Within r2SCAN+U, cobalt pyrophosphate (P2$_1$/c) is found to have a computed bandgap of 3.75 eV.
Within r2SCAN, CaW3N6 (P63/mcm) is found to have a computed bandgap of 0.00 eV.
B15PN16 (Cmc21) was studied in HSE06+D3, where its computed bandgap equals 4.05 eV.
Within r2SCAN, NdY$_2$Ta$_3$O$_{12}$ (C2/c) (remark: 4f levels left out) is found to have a computed bandgap of 4.60 eV.